{"formula": "a free-standing (100) film of 6 cation layers cut from antipolar orthorhombic (Pbca) Hf0.5Zr0.5O2", "case": "indexed on a 10.0 × 5.2 × 5.1 Å cell, Hf and Zr in alternate planes, with 3 H2O taken up on each face per 27 Å² cell", "xc": "r2SCAN+rVV10", "remark": "not checked against measurements; some molecules are loosely bound and turn easily; sensitive to the arrangement of H", "absolute difference in E_vac between the top and bottom surfaces [eV]": 1.38, "change in ionization potential relative to the bare film (from the bulk VBM, averaged over both surfaces) [eV]": -0.66}
{"formula": "free-standing (101) slab of tetragonal (P42/nmc) HfO2 with 5 cation layers", "case": "3 adsorbed NH3 per face per 45 Å² surface unit cell, indices based on a 3.6 × 3.6 × 5.2 Å unit cell", "xc": "PBEsol on r2SCAN+rVV10 geometries", "remark": "not checked against measurements; it may have no barrier to the lower form; sensitive to the arrangement of H; only metastable", "absolute difference in E_vac between the top and bottom surfaces [eV]": 0.00}
{"formula": "a free-standing (110) film of 8 cation layers cut from polar orthorhombic (Pca21) ZrO2", "case": "polar axis c, with 1 H2O taken up on each face per 37 Å² cell", "xc": "r2SCAN+rVV10", "remark": "not checked against measurements; sensitive to the arrangement of H", "absolute difference in E_vac between the top and bottom surfaces [eV]": 0.01, "change in ionization potential relative to the bare film (from the bulk VBM, averaged over both surfaces) [eV]": 0.26}